Simulation summary

Calculations on electron carriers in PdNi₃TiZr₂As₄ (space group Pm, monoclinic) with HSE06+SOC yield a thermopower at 300 K for a doping level of 1e+18 cm⁻³ of 1 μV/K, a thermopower at 300 K for a doping level of 1e+19 cm⁻³ of 0 μV/K, a thermopower at 300 K for a doping level of 1e+20 cm⁻³ of -5 μV/K and a thermopower at 300 K for a doping level of 1e+21 cm⁻³ of -42 μV/K. With HSE06+SOC, we obtain for electrons in Cd4ZnTe5 (space group R3m) a thermopower at 300 K for a doping level of 1e+18 cm⁻³ of -211 μV/K, a thermopower at 300 K for a doping level of 1e+19 cm⁻³ of -71 μV/K and a thermopower at 300 K for a doping level of 1e+20 cm⁻³ of -18 μV/K. Calculations on electron carriers in MoGa₂O₆ (space group P4₂/mnm, tetragonal) with HSE06+SOC yield a thermopower at 300 K for a doping level of 1e+18 cm⁻³ of -467 μV/K, a thermopower at 300 K for a doping level of 1e+19 cm⁻³ of -273 μV/K, a thermopower at 300 K for a doping level of 1e+20 cm⁻³ of -106 μV/K and a thermopower at 300 K for a doping level of 1e+21 cm⁻³ of -29 μV/K. With HSE06+SOC, we obtain for holes in In₂BiS₄ (space group Imma, orthorhombic) a thermopower at 300 K for a doping level of 1e+18 cm⁻³ of -5 μV/K, a thermopower at 300 K for a doping level of 1e+19 cm⁻³ of -5 μV/K, a thermopower at 300 K for a doping level of 1e+20 cm⁻³ of -5 μV/K and a thermopower at 300 K for a doping level of 1e+21 cm⁻³ of -4 μV/K.